We ran DFT (r2SCAN) on one impact of a neutral 25 eV Cl atom on Si(100)-(2×1):F with one F per dimer Si atom (incident along the normal, aimed at a point 0.1 Å from the highest Si atom, on a line that passes 0.59 Å from F 1.5 Å above the top and 0.10 Å from Si at the top, slab at 0 K, at the moment of the greatest force on the projectile) (remark: not checked against measurements; one trajectory, not a mean) and found that its potential energy (relative to the slab at rest and the projectile far away) is 8.15 eV.

When one impact of a neutral 5 eV O atom on β-phase Si3N4(0001), clean and reconstructed (incident along the normal, aimed at a point 0.1 Å from the highest Si atom, on a line that passes 0.10 Å from Si 0.6 Å below the top and 1.66 Å from N at the top, slab at 0 K, at the moment of the greatest force on the projectile) is calculated with DFT (r2SCAN) (remark: not checked against measurements; one trajectory, not a mean), the potential energy (relative to the slab at rest and the projectile far away) is 3.40 eV.